Calculated properties

| Compound | Symmetry | Functional | Remark | Energy relative to the Cm order with 41% unlike pairs [meV/atom] |
|---|---|---|---|---|
| BiSbTe3 | No. 8 | LAK | doubtful: it includes the strain energy of another functional's geometry | 2.737 |